Simulation summary

CH₃CHCH₂(ads) → CH₃CHCH(ads) + H(ads) on CoAl(110) with mixed Al/Co termination | optB88-vdW//rev-vdW-DF2 (remark: the same calculation in rev-vdW-DF2 missed its lab check) | activation barrier from the adsorbed reactant: 0.31 eV | energy of the transition state relative to the gas-phase reactant: -0.94 eV
bond scission of adsorbed CH₂C(O)CHCCHC that gives CHC(O)CHCCHC* and H* on ruthenium (0001) | RPBE//rev-vdW-DF2 (remark: not checked against measurements) | reaction energy (each species adsorbed separately): 0.34 eV
Al₅Mo in R-3c, no. 167, (11-20) single crystal, in-plane transport perpendicular to [1-100], fully diffuse surface scattering (p = 0) | r2SCAN + a Boltzmann size-effect model (remark: not checked against measurements; its bulk resistivity comes from a calculation that missed its lab check) | thin-film resistivity at 295 K (5 nm thick): 39.0 μΩ cm | thin-film resistivity at 295 K (10 nm thick): 29.8 μΩ cm | thin-film resistivity at 295 K (20 nm thick): 24.5 μΩ cm
one nickel atom replacing titanium at a lattice site 1.3 Å below the terminating aluminum layer of the gamma-phase TiAl (110) surface, Miller indices refer to the four-atom cell | RPBE on rescaled rev-vdW-DF2 geometries (remark: the same calculation in rev-vdW-DF2 missed its lab check on pure metals) | substitution energy (Ni taken from ferromagnetic solid Ni, Ti returned to solid Ti): 0.12 eV | segregation energy (from the like site 4.2 Å deep, negative if this site is favored): -0.07 eV
metathesis reaction WCl₆ + Zn(C₂H₅)₂ → W(C₂H₅)Cl₅ + Zn(C₂H₅)Cl in the gas phase | transition-state theory with Eckart tunneling on PBE0-D3(BJ)//ωB97X-D3(BJ) (ωB97X-V for some structures) (remark: not checked against measurements) | log10 of the rate constant in cm³ molecule⁻¹ s⁻¹ (100 °C, high-pressure limit): -23.0 | log10 of the rate constant in cm³ molecule⁻¹ s⁻¹ (200 °C, high-pressure limit): -21.3 | log10 of the rate constant in cm³ molecule⁻¹ s⁻¹ (300 °C, high-pressure limit): -20.1 | log10 of the rate constant in cm³ molecule⁻¹ s⁻¹ (400 °C, high-pressure limit): -19.3
pristine Cu(111) against a methylated amorphous SiO₂ model of SiOCH bearing 2.8 Si-CH₃ and 1.4 OH groups per nm², initial uptake of HfCl4 after the inhibitor acetic acid (100 Pa; a full layer wherever it stays), precursor partial pressure 10 Pa | transition-state theory on optB88-vdW//r2SCAN+rVV10 (no better than guessing on published processes) (remark: r2SCAN+rVV10 missed its lab check on sticking probabilities; first steps on ideal surfaces, not a film's selectivity; one patch of a glass that a learned potential made; the limits are for a further step that takes 1 s or no time; the slab may have a lower form; this approach missed its lab check on selectivity; uptake on Cu(111) is rough) | lower limit of log10 of the uptake rate on Cu(111) over that on SiOCH (150 °C): 0.0 | lower limit of log10 of the uptake rate on Cu(111) over that on SiOCH (350 °C): 3.1 | upper limit of log10 of the uptake rate on Cu(111) over that on SiOCH (150 °C): 5.2 | upper limit of log10 of the uptake rate on Cu(111) over that on SiOCH (350 °C): 4.8
gas-phase reaction Ba(NEtMe)2 → BaH(NEtMe) + MeN=CHMe | CCSD(T)//PBE0-D3(BJ) (remark: not checked against measurements) | reaction enthalpy at 298 K: 153.9 kJ/mol
gas-phase abstraction pathway from RhCl(CO)₂ + CH₃ to Rh(CO)₂ + CH₃Cl | ωB97X-D3(BJ) | Hirshfeld charge on the Rh in the first product: 0.03 e | C-Cl distance (new bond in the second product): 1.77 Å | C-Cl Mayer bond order (new bond in the second product): 0.97 | Hirshfeld charge on the C in the second product: -0.08 e
gaseous RhMeF2, name: difluoro(methyl)rhodium | B2GP-PLYP-D3(BJ)//ωB97X-D3(BJ) (remark: the singlet is spin-contaminated, so the true gap is probably about twice this) | electronic energy of the singlet relative to the triplet: 0.37 eV
4H-SiC, complex of a Si-site vacancy and interstitial F (V_{Si}–Fᵢ), 4H polytype, charge -1, spin 1, on the hexagonal site of Si, about Cs symmetry, nucleus: Si with 4 C at 1.82 to 1.90 Å, 1.82 Å from the atom with the most spin, mean of 4 alike | HSE06 hybrid DFT | net spin on the atom (in its Voronoi cell): 0.006 electrons | net s spin on the atom (in its PAW sphere): -0.003 electrons | net p spin on the atom (in its PAW sphere): -0.006 electrons | net d spin on the atom (in its PAW sphere): 0.008 electrons
gas-phase dissociative electron attachment e⁻ + AlCl(NEt2) → Al(NEt2) + Cl⁻ | PBE0-D3(BJ)//ωB97X-D3(BJ) (remark: not checked against measurements) | thermochemical threshold energy at 0 K: -0.09 eV
decomposition step of surface-bound cyclic CCHCH(O)CH₂CH₂CH to cyclic CCCH₂CH₂CH(O)CH plus adsorbed H on W(110) | harmonic transition-state theory on RPBE//rev-vdW-DF2 | log10 of the forward rate constant in s⁻¹ (200 °C): 10.6 | log10 of the forward rate constant in s⁻¹ (300 °C): 11.1 | log10 of the forward rate constant in s⁻¹ (400 °C): 11.5 | log10 of the backward rate constant in s⁻¹ (300 °C, per site at unit coverages): 2.4
gas-phase reaction HfCl3(NMe2) → HfCl2(NMe2) + Cl | r2SCAN-D4//PBE0-D3(BJ) (remark: not checked against measurements) | bond dissociation enthalpy at 298 K: 511.0 kJ/mol
gaseous Ge(NMe2), name: (dimethylamido)germanium | ωB97M-V//ωB97X-D3(BJ) | change in the cation's energy on relaxing from the neutral's geometry: -0.07 eV
(0001) facet of Ti₅Si₃, Si/Ti-terminated, with adsorbed CH₃, A = 1.44 nm² | optB88-vdW//rev-vdW-DF2 (remark: not checked against measurements; its magnetic state may differ from rev-vdW-DF2's; the program warned about an electronic state) | mean adsorption energy per adsorbate (negative if bound) (5.6 per nm²): -2.24 eV | mean adsorption energy per adsorbate (negative if bound) (6.9 per nm²): -2.13 eV | mean adsorption energy per adsorbate (negative if bound) (8.3 per nm²): -2.04 eV
gas-phase dissociation GaMe(NHtBu)⁻ → Ga(NHtBu) + CH3⁻ | ωB97M-V//ωB97X-D3(BJ) (remark: not checked against measurements) | dissociation energy at 0 K: 2.29 eV
a-InGaZnO (In:Ga:Zn = 1:3:2), O atom (bonded to 2 Ga and 1 Zn; 2.88 Å from the defect) at an O vacancy holding one H (charge +1; as H on metal; the missing O was bonded to 3 Ga; nearest metals Ga at 1.7 Å, Ga at 2.0 Å, Ga at 2.2 Å, Ga at 3.5 Å and Ga at 3.5 Å) | LAK on r2SCAN geometries (remark: such values missed their lab check; a learned potential made the glass) | quadrupole coupling C_Q of ¹⁷O: 4.49 MHz
gaseous GaCl2(StBu)⁺, doublet, cation of: (tert-butanethiolato)dichlorogallium | ωB97X-D3(BJ) | zero-point energy: 3.443 eV
the gas-phase reaction Zn(OMe)2 + HF → ZnF(OMe) + MeOH | r2SCAN-D4//PBE0-D3(BJ) (remark: not checked against measurements) | reaction enthalpy at 298 K: -36.7 kJ/mol
bare TiN(100), reaction [CH3O]* + Hf(NMe2)4 → NMe2* + [CH3O]Hf(NMe2)3 (Hf(NMe2)4 = tetrakis(dimethylamido)hafnium) at a full inhibitor layer of trimethoxy(propyl)silane (bound by Si(nPr)(OMe)3 → SiC5H13O2* + CH3O*; 1.7 per nm²), 1.78 nm² cell, gas at 10 Pa | transition-state theory on r2SCAN+rVV10 (remark: not checked against measurements; an unconfirmed saddle; its electronic state is in doubt; with estimated vibrations) | Arrhenius activation energy of the reaction from the adsorbed state (250 °C): 0.92 eV | log10 of the prefactor of the reaction from the adsorbed state in s⁻¹ (250 °C): 7.8 | log10 of the rate constant of the reaction from the adsorbed state in s⁻¹ (250 °C): -1.1
α-cristobalite SiO2(101) with 4.9 single silanols per nm², C atom (in C9H24HfN3O3; bonded to 2 H, N and C; one of 2 alike) of the adsorbed product of the step O-Hf(NEtMe)3* + O3 → O-Hf(NEtMe)2(NMeCHMe-OOOH)* (earlier: Hf(NEtMe)4 binds at O-H and loses NEtMe as HNEtMe), coverage 0.61 per nm² | r2SCAN+rVV10 (remark: the product may have lower forms) | bond length C-H: 1.10 Å | bond length C-N: 1.45 Å | bond length C-C: 1.52 Å | height above the adsorbate-free surface's top heavy atom: 2.5 Å
Zr₅AgPb₃ in P6₃/mcm, no. 193, at the r2SCAN equilibrium geometry | r2SCAN + Boltzmann transport with a constant mean free path (remark: not checked against measurements) | transverse orbital magnetoresistance Δρ/ρ (averaged over three axes, with field times mean free path at 100 T nm): 4.7 % | transverse orbital magnetoresistance Δρ/ρ (averaged over three axes, with field times mean free path at 1000 T nm): 94 % | longitudinal orbital magnetoresistance Δρ/ρ (averaged over three axes, with field times mean free path at 100 T nm): 2.5 % | longitudinal orbital magnetoresistance Δρ/ρ (averaged over three axes, with field times mean free path at 1000 T nm): 37 %
TaSi₂ in P6₂22, no. 180, vacancy-mediated Ni diffusion, Si-site species + V_Si pair, chemical-potential range cut off by elemental precipitation or spontaneous vacancies, stability against other compounds not imposed | RPBE on r2SCAN geometries (remark: the same calculation in r2SCAN missed its lab check; diffusion in real samples may be far faster) | activation energy of diffusion with equilibrium vacancies (Ta-rich): 2.27 eV | activation energy of diffusion with equilibrium vacancies (Si-rich): 2.94 eV
polar orthorhombic (Pca21) HfO2 with Al on 12.5% of the cation sites, Ti on 6.25% of the cation sites and compensating vacancies on 3.12% of the O sites, stress-free, one quasi-random Hf26Al4Ti2O62 cell, uniform polarization reversal with the polar and spacer layers swapping roles | r2SCAN+rVV10 (remark: this method missed its lab check; the polar phase is strongly distorted; real films switch at far lower fields) | intrinsic coercive field from the path's steepest slope (forward): 8.6 MV/cm | intrinsic coercive field from the path's steepest slope (backward): 13.8 MV/cm